First-principles data

gas-phase reaction SiMe3(NHiPr) → SiMe3(NH2) + propene by ωB97M(2)//PBE0-D3(BJ) (remark: not checked against measurements) => heat of reaction at 298 K (ΔH, negative if exothermic) 68.4 kJ/mol
gas-phase reaction Nb(CH3O)5 → NbO(CH3O)4 + CH3 by r2SCAN-D4//PBE0-D3(BJ) (remark: not checked against measurements) => ΔH_rxn at 298 K 324.0 kJ/mol
gas-phase reaction GeCl3(NiPr2) → GeHCl3 + iPrN=CMe2 by r2SCAN-D4//PBE0-D3(BJ) (remark: not checked against measurements) => heat of reaction at 298 K (ΔH, negative if exothermic) 83.8 kJ/mol
oxidative addition reaction Co(CO)₃ + NH₃ → CoH(NH₂)(CO)₃ in the gas phase by PW6B95-D3(BJ)//ωB97X-D3(BJ) (remark: the same calculation in ωB97M-V missed its lab check on transition metals' reaction enthalpies; a species has a lower, rearranged form) => heat of reaction ΔH at 298 K 56.0 kJ/mol
gas-phase reaction Ga(NMe2)3 → GaH(NMe2)2 + MeN=CH2 by ωB97M-V//PBE0-D3(BJ) (remark: not checked against measurements) => heat of reaction at 298 K (ΔH, negative if exothermic) 110.4 kJ/mol, ΔG (298 K, 1 bar) 57 kJ/mol, ΔG (500 K, 1 bar) 19 kJ/mol, ΔG (700 K, 1 bar) -20 kJ/mol
gas-phase reaction WF6 + C6H5OH → W(OC6H5)F5 + HF, second reactant: a molecular model of a phenolic hydroxyl; surface modeled: an oxidised carbon mask, or a resist by PBE0-D3(BJ)//ωB97X-D3(BJ) (remark: not checked against measurements) => heat of reaction ΔH at 298 K -10.4 kJ/mol
the gas-phase reaction Ru(tmm)(CO)2 + SiH3NHSiH3 → RuH(N(SiH3)2)(tmm)(CO)2, second reactant: a molecular model of an imide bridge; surface modeled: silicon nitride; tmm: trimethylenemethane by PBE0-D3(BJ)//ωB97X-D3(BJ) (remark: not checked against measurements; the pair has a much lower bound form, so the molecule may stay on the site instead; a species has a lower, rearranged form; a species is a high-lying triplet, not what would really form) => heat of reaction ΔH at 298 K 152.0 kJ/mol
gas-phase reaction cymene → cyclo[C(C(CH3)2)CHCHC(CH3)CHCH] + H, cymene: p-cymene by ωB97M-V//PBE0-D3(BJ) (remark: not checked against measurements) => ΔH_rxn at 298 K 361.4 kJ/mol